| formula | system | method | remark | change in zero-point energy from the separated reactants to the separated products [eV] |
|---|---|---|---|---|
| Ge(111), with one H on each top Ge atom | etch step (*Ge)SiHCl2 + H(g) → *Ge• + SiH2Cl2(g) (H• breaking the last Si-Ge back bond, from the Si side), 1.25 nm² cell | r²SCAN+rVV10 | its electronic state is in doubt | 0.19 |